C substituting for Si at the coincidence interface of tetragonal MoSi2(110) with N-terminated TiN(111), 1 solute per 0.71 nm², 4:9 surface unit cell match, twist angle 0.1°, TiN strain 0.9% and 0.6%
functional: r2SCAN meta-GGA
remark: not checked against measurements; an idealized interface, with no sites tried inside the TiN
segregation energy from a substitutional site in bulk MoSi2 (negative if bound) (most stable site): -1.97 eV

tetragonal MoSi2(110) ∥ α-quartz SiO2(0001) (O-terminated) coincidence interface with Al on an Mo site, Mo replaced by a solute atom 1.3 Å from the interface, coverage one solute per 1.59 nm², 9 and 7 surface cells matched, relative rotation 19°, SiO2 strained 4.4% and 4%
functional: r2SCAN meta-GGA
remark: not checked against measurements; an idealized interface, with no sites tried inside the SiO2; the partner has distorted
segregation energy from a substitutional site in bulk MoSi2 (negative if bound): -4.59 eV

Al substituting for Si at the coincidence interface of tetragonal MoSi2(110) with Ta-terminated WC-type TaN(0001), one solute atom per 0.71 nm², matched at 4:9 surface cells, rotated by 0.1°, TaN strained by 2.8% and 2.5%
functional: GGA-PBEsol
remark: not checked against measurements; an idealized interface, with no sites tried inside the TaN
segregation energy from a substitutional site in bulk MoSi2 (negative if bound) (most stable site): -0.25 eV